Calculated properties

## Cs3B6H12S4Br (space group P63mc)
HSE06 results
electronic dielectric constant: 2.89
refractive index n: 1.70
birefringence magnitude: 0.003
below-bandgap Fresnel reflectance: 0.067
electronic dipole polarizability: 38.4 Å³ per formula unit

## C₃H₄LiN₇O (space group P1̄)
r²SCAN+rVV10 results
lithium phonon band centre: 424 1/cm
carbon phonon band centre: 918 1/cm
oxygen phonon band centre: 401 1/cm
nitrogen phonon band centre: 730 1/cm
hydrogen phonon band centre: 1673 1/cm